When the reaction [C6H6N]* + LaCp3 → C5H5* + [C6H6N]La(C5H5)2 (LaCp3 = tris(cyclopentadienyl)lanthanum) at a full inhibitor layer of aniline (bound by aniline → C6H6N* + ½ H2; 4.5 per nm²) on clean (100) surface of TiN (A = 1.78 nm² per cell) is calculated with optB88-vdW//r2SCAN+rVV10 (remark: not checked against measurements; an inhibitor lifts off the surface, over an unknown barrier; from a constrained structure, not a true saddle; its electronic state is in doubt), the ETS relative to the separated reactants is 2.09 eV and the surface reaction barrier starting from the adsorbed state is 3.08 eV.
When the reaction Mo(C6H6)* + H2 → MoH(C6H6)* + H* (with that H on an atom that held the fragment) on amorphous TiO2 (4.1 OH/nm²) after the reaction Mo(C6H6)2 → Mo(C6H6)* + C6H6 (A = 1.46 nm² per cell) is calculated with r2SCAN+rVV10 (remark: not checked against measurements; a lower path may exist; one patch of a glass that a learned potential made; the precursor's own reaction is doubtful; the reference surface relaxed to a lower form), the ETS relative to the separated reactants is 1.09 eV.
We ran ωB97M-V//r2SCAN+rVV10 on the reaction O-H* + NiCp2 → O-Ni(C5H5)* + CpH (NiCp2 = bis(cyclopentadienyl)nickel) at a full inhibitor layer of (dimethylamino)trimethylsilane (bound by SiMe3(NMe2) + H* → SiC3H9* + C2H7N; 2.8 per nm²), less one molecule per cell, on amorphous SiO2 with 4.1 OH/nm² (A = 1.45 nm² per cell) (remark: not checked against measurements; one patch of a glass that a learned potential made; the slab has a lower form) and found that its ETS relative to the separated reactants is 0.58 eV, its surface reaction barrier starting from the adsorbed state is 1.35 eV, its reaction energy to the adsorbed products, relative to the separated reactants is -0.04 eV and its energy of the separated products relative to the separated reactants is 0.50 eV.
When the reaction HfCl4 → HfCl3* + Cl* at a full inhibitor layer of isopropanol (bound by iPrOH + OH* → C3H7O* + H2O; 5.0 per nm²) on amorphous HfO2 with 6.7 OH/nm² (A = 1.19 nm² per cell) is calculated with rev-vdW-DF2//r2SCAN+rVV10 (remark: not checked against measurements; from a constrained structure, not a true saddle; one patch of a glass that a learned potential made), the ETS relative to the separated reactants is 0.92 eV, the surface reaction barrier starting from the adsorbed state is 1.32 eV and the change in transition-state energy on inhibition, inhibited minus uninhibited, most favourable site on each surface is 2.68 eV.